Calculated properties

HSE06 ΔSCF on r²SCAN geometries gives an O atom (neighbours Ga at 1.86 Å (which has 4 O), Ga at 1.92 Å (4 O), In at 2.12 Å (5 O); 2.67 Å from the defect) at an O vacancy holding one H (charge +1; as H on metal; the missing O was bonded to 2 In, 1 Ga and 1 Zn; nearest metals In at 2.0 Å, Zn at 2.1 Å, In at 2.4 Å, Ga at 3.0 Å and Ga at 3.3 Å) in amorphous indium gallium zinc oxide with an atomic ratio of In:Ga:Zn = 1:3:2 (remark: not checked against measurements; a learned potential made the glass; without the cell's charged background, about 0.2 eV higher per unit of positive charge) a ΔBE(O 1s) relative to the O mean in the defect-free film of 0.72 eV.
HSE06 predicts that the beryllium–manganese complex (Beᵢ–Mn(Ga)) in GaN (charge +1, spin 5/2, about Cs symmetry, nucleus: N with 1 Be at 1.66 Å, 3 Ga at 1.98 to 2.06 Å and 1 Mn at 2.18 Å, 2.18 Å from the atom with the most spin, mean of 2 alike) has an isotropic ¹⁴N hfcc of 2.85 MHz, a dipolar hyperfine coupling T of ¹⁴N (A∥ = A_iso + 2T) of 0.45 MHz, a ¹⁴N nuclear quadrupole coupling constant of -1.18 MHz, an EFG asymmetry parameter η of 0.40, a Voronoi spin population of the atom of 0.063 electrons and a spin-up minus spin-down s occupation in the atom's PAW sphere of 0.005 electrons.
HISS gives (Si2O)≡Si• + S near the interface of HfO₂/SiO₂ on Si(001) (bottom interface Si(001)/SiO₂, no. 4, 0.5 Å on the Si side) (remark: one site in one model; the site was built around H, so may be tight; a lower structure may be missing; its depth differs with its charge; not checked against measurements) a passivation reaction energy (negative if exothermic) exchanging atoms with orthorhombic S8 (Fermi level at mid-gap of Si) of -1.29 eV and a reaction energy for defect + H₂S → passivated defect + H₂ (negative if exothermic), Fermi level at midgap of Si of -0.79 eV.
ωB97M-V/SMD//B3LYP-D4 gives the third intermediate in the aqueous cleavage of the Si-N bond of Si(NHSiH3)2(NH2)-NHSiH3 (a cluster model of silicon nitride) by acid hydrolysis with H3O⁺ (3 further explicit waters, etchant at 1 mol/L, associative path; at this point: adduct) a Wiberg index of the scissile Si–N bond to the leaving group of 0.72 and an IAO-derived partial atomic charge on the N being displaced of -1.17 e.
rev-vdW-DF2 on r²SCAN+rVV10 geometries gives the reaction Mg-O + NH3 → Mg-NH2 + H-O of one molecule with one Mg-O bond in a-CaMgSi₂O₆ (one representative 1.99 Å Mg–O bond, attacked Mg bonded to 5 O, leaving O bonded to 1 Si, 1 Mg and 1 Ca at 101° and 114° to the bond) (remark: barely checked against measurements; a learned potential made the glass; other bonds change too; probably about 0.2 eV too low, to judge by coupled cluster on molecules; the search is unsure in glasses with a metal; includes the molecule's move from another atom, where it may react more easily; the product is barely a minimum) a barrier height from the molecule's lowest-energy configuration adjacent to the bond of 2.00 eV.
r²SCAN on HSE06 geometries gives the tin–magnesium complex (Sn(Hf)–Mg(Hf)) in monoclinic HfO₂ in P2₁/c (charge -1, spin 1/2, about C1 symmetry, nucleus: Mg with 6 O at 2.01 to 2.25 Å, part of the defect, 2.17 Å from the atom with the most spin) (remark: this charge is never the stable one) a ²⁵Mg nuclear quadrupole coupling constant of 4.58 MHz and a Voronoi spin population of the atom of -0.004 electrons.
r2SCAN gives a Ga atom (with a share of the trapped electrons; neighbours O at 1.91, 1.94, 2.09 and 2.25 Å; nearest metal Ga at 2.65 Å; 1.48 Å from the defect) at an O vacancy (charge 0; the missing O was bonded to 3 Ga; nearest metals Ga at 1.5 Å, Ga at 1.6 Å, Ga at 2.1 Å, Ga at 3.3 Å and Ga at 3.4 Å) in a-In-Ga-O (cation ratio In:Ga = 1:5) (remark: a learned potential made the glass) a ns(defect) − ns(no defect) within the same atom's sphere of 0.05.
RPBE on r²SCAN geometries predicts that a niobium-on-silicon substitution in TaSi₂ in P6₂22 (remark: not checked against measurements) has a solution energy of Nb relative to bulk Nb and bulk Si of 1.92 eV.
r2SCAN gives an antimony-on-hafnium substitution in ordered Hf₀.₅Zr₀.₅O₂ in Pc (total magnetic moment 0 μB for q = -3 and 1 μB for q = -4, metastable configuration at q = -4) (remark: one charge is never the lowest (negative U); the same atoms are lower as another defect; one charge would lose its carrier to a band; from an extrapolated curve; such values missed their lab check) a ΔE_rel at q = -4, initial geometry q = -3 of 1.17 eV and a Huang–Rhys factor for lattice relaxation after the charge-state change -3 → -4, evaluated in charge state -4 of 41.
CCSD(T) with measured sublimation enthalpies gives the reaction WCl5(g) + 5/2 H2(g) → W(s) + 5 HCl(g) a reaction enthalpy ΔH at T = 298 K of -0.13 eV.
optB86b-vdW on r²SCAN geometries gives migration of the palladium interstitial in Ti₂AlN in P6₃/mmc (remark: not checked against measurements) a migration barrier within the (001) plane of 0.36 eV, an upper bound on the migration barrier for three-dimensional diffusion of 9.08 eV and a solution energy at the highest saddle point, relative to bulk Pd of 1.11 eV.
r2SCAN gives an O atom (bonded to 1 Ga and 3 Zn; 3.51 Å from the defect) at interstitial H (charge +1; as a hydroxyl; nearest metals Ga at 2.4 Å, Zn at 2.4 Å, Zn at 2.5 Å, Ga at 2.6 Å and Zn at 2.7 Å) in a-Ga-Zn-O (cation ratio Ga:Zn = 1:5) (remark: not checked against measurements; a learned potential made the glass; without the cell's charged background, about 0.2 eV higher per unit of positive charge; with the core hole its sign may differ) an O 1s XPS binding energy shift (initial-state approximation) referenced to the mean of all O sites in the defect-free film of 0.74 eV and an initial-state chemical shift of the O 1s XPS binding energy from the same atom's defect-free value of 0.12 eV.
r2SCAN predicts that an extra N atom in amorphous Ru37Ta37N26 (in one cell, at the highest saddle of the easiest endless path, with nearby atoms Ta 2.00, Ru 2.08, Ru 2.08, Ta 2.32, Ta 2.35 Å away) (remark: a learned potential made the glass) has an atoms-in-molecules (AIM) net charge on the N atom of -1.30 e, an estimated nitrogen partial volume v_N of 6.0 Å^3 and a largest displacement of any host atom (here Ru) of 0.54 Å.
B3LYP-D4/C-PCM predicts that the second transition state in the aqueous cleavage of the Si-H bond of SiH2(GeH3)-H (a cluster model of SiGe) by HF2⁻ with NH4⁺ (3 further explicit waters, etchant at 1 mol/L, its parts already together, associative path; at this point: Si-H breaks and H transfer) has an internuclear distance of the scissile Si–H bond to the leaving group of 1.831 Å and an unsigned wavenumber of the imaginary mode of 513 cm^-1.
optB88-vdW//rev-vdW-DF2 predicts that Si3H8 adsorbed on Co/Si-terminated CoSi(100) precovered with 3.4 CH2CHCH2 per nm² (1.17 nm² cell) (remark: the same calculation in rev-vdW-DF2 missed its lab check on clean surfaces; the layer rearranges into a higher form than its reference, and a lower one may exist; it may split as it lands) has a ΔE_ads (negative for stable adsorption) of -1.49 eV.
PBEsol predicts that randomly placed Mo atoms on Ni sites in NiAl in Pm3̄m (defect-to-lattice-site ratio 6.1:100, corresponding to 12% of the nickel positions) has an RMS atomic displacement from lattice sites of 0.11 Å and a largest principal strain against the perfect crystal at equal volume, in any cell, uncertain by up to 2 points of 1.4 %.
HSE06 predicts that Be on C's site next to interstitial H in C in Fd-3m (in its lowest form at each charge) has a ΔV_rel (q = -1, EF = EV) of 5.8 Å^3, a relaxation volume of the defect with charge -1, electron chemical potential at the CBM of 4.9 Å^3, a min. slope of formation energy vs. (001) biaxial tensile strain across orientational variants of the defect, q = -1, EF = VBM of -319 meV/%, a maximum dE_f/dε over defect orientations for biaxial tensile strain in the (001) plane, q = -1, EF at the VBM of -257 meV/%, a strain sensitivity of the defect formation energy under [110] uniaxial tensile stress, signed minimum over orientations (q = -1, Fermi level at VBM) of -172 meV/% and a max ∂E_form/∂ε for [110] uniaxial stress, tension positive, maximum taken over orientations, charge state q = -1, εF = VBM of -95 meV/%.
HSE06 on r²SCAN geometries predicts that a Ga atom (bonded to 4 O at 1.82 to 1.92 Å) (the lower in coupling of 2 such) in a-Ga-Zn-O (cation ratio Ga:Zn = 1:2) (melt-quench model no. 6, without defects) (remark: such values missed their lab check; a learned potential made the glass) has a ⁷¹Ga C_Q of -14.8 MHz.
LAK on r²SCAN geometries predicts that a Ga atom (bonded to 4 O; 3.75 Å from the defect) at an O vacancy with one H 2.2 Å away (charge -1; as H on metal; the missing O was bonded to 2 Ga and 1 Zn; the metals nearest to the vacant site are Ga at 1.2 Å, Zn at 1.9 Å, Ga at 2.4 Å, Ga at 2.7 Å and Zn at 3.1 Å) in a-Ga-Zn-O (cation ratio Ga:Zn = 2:1) (remark: such values missed their lab check; a learned potential made the glass; metals trap two of the electrons) has a ⁷¹Ga C_Q of 10.3 MHz.
HSE06 ΔSCF gives an added N atom (bonded to 1 In at 2.07 Å and 3 Hf at 2.12 to 2.23 Å; 1.6 Å into the amorphous HfO2 from the interface) at an O vacancy with 2 N in place of 2 O beside it (charge +6; 1.3 Å into the amorphous In2O3 from the interface) in a stack of amorphous HfO2 on amorphous In2O3 (remark: atoms' shifts narrowly missed their lab check; one small model of the interface; includes a wider rearrangement of the stack; an unsure alignment; atoms move off their sites) a N 1s core level to amorphous In₂O₃ VBM energy separation (calibrated to one measured peak) of 394.01 eV.
rev-vdW-DF2//r²SCAN+rVV10 predicts that the reaction Sn(OCH3)3* + F* → Sn vacancy + SnF(OCH3)3(g) at a top Sn atom (originally bonded to 6 F) on (001) facet of SnF₄ (1.65 nm² slab cell) (remark: not checked against measurements) has an energy to desorb the etch product of 3.85 eV.
r2SCAN gives an O atom (neighbours Zn at 1.89 Å (which has 4 O), Zn at 1.96 Å (3 O), Zn at 1.99 Å (4 O), In at 2.44 Å (6 O); 3.7 Å from the defect) at an O vacancy holding one H (charge 0; as H on metal; the missing O was bonded to 1 In and 3 Zn; nearest metals Zn at 2.0 Å, Zn at 2.3 Å, Zn at 2.3 Å, In at 2.4 Å and Zn at 2.7 Å) in amorphous In-Zn oxide (In:Zn = 1:2) (remark: a learned potential made the glass; it may ionize in a larger cell; this form is never the stable one in HSE06) a s-like net spin within the atom's PAW radius of 0.008 electrons and a spin-up minus spin-down p occupancy of the atom's PAW sphere of 0.073 electrons.
r²SCAN on r²SCAN+rVV10 geometries predicts that a Si atom (in SiH; bonded to H, and to 3 Co of the surface) of the adsorbed product of the step SiH3* → SiH2* + H* (earlier: SiH4 dissociates at its bond to H) on pristine cobalt (0001) substrate (surface coverage 1.19 nm⁻²) (remark: the product may have lower forms) has a ground-state QTAIM charge of Si of 1.31 e, a final-state Bader charge of Si, including the core-hole charge of 0.22 e and an adsorbate Bader electron gain in the core-hole state (overstates charge transfer) of 1.75.
HSE06 predicts that Te on O's site in alpha-Al2O3 in R-3c (net spin 0 μB at charge +4 and 1 μB at charge +3) (remark: it has rearranged away from the named sites; one charge is never the lowest (negative U); an unsure charge correction) has a (+4/+3) charge transition level above the VBM of 3.39 eV and a (+4/+3) charge transition level below the CBM of 4.72 eV.